At the r²SCAN shifted to the HSE06 gap level, NpAuNa2O6 [C2/m] shows a static index of refraction (electronic only) of 2.23, a high-frequency dielectric constant of 4.96, a RI at 589 nm of 2.43, a birefringence Δn at long wavelengths of 0.364, a birefringence at a wavelength of 589 nm of 0.572 and a direct-transition absorption onset at α = 1 × 10⁴ cm⁻¹ of 2.30 eV.
According to r²SCAN shifted to the HSE06 gap, BaPtNpO6 [P312] has a static index of refraction (electronic only) of 2.18, a high-frequency dielectric constant of 4.74, a RI at 589 nm of 2.28, a birefringence Δn at long wavelengths of 0.209, a birefringence at a wavelength of 589 nm of 0.260 and an Abbe coefficient of 14.